Simulation summary

Within r²SCAN, orthorhombic ordered Al₀.₂₅In₀.₇₅P₀.₂₅As₀.₂₅Sb₀.₅ (Amm2, no. 38) (remark: doubtful: the gap is so narrow that the bands may be inverted) is found to have a mean electron mass of 0.04 electron masses. Within WC, Rb2CrH5 (P4/mmm) (remark: not the ground state) is found to have a calculated widest gap near the Fermi level of 0.936 eV and a calculated gap between filled and empty levels of 0.936 eV.